First-principles data

Task: estimate the rVV10 result for Mn substituting for Te in InSiTe3 in P-31m (1 in 18) (remark: doubtful: the moment doesn't fit the electron count, so bands are partly filled on this k-mesh).
Answer: total spin moment per cell 3.75 μ_B and largest local spin magnetic moment μ_spin 3.791 μ_B

Q: What does r2SCAN give for a neutral K interstitial in KAgZrF6 in P312 (27-atom cell)?
A: The total spin moment per cell is 1 μ_B and the largest local spin magnetic moment μ_spin is 0.154 μ_B.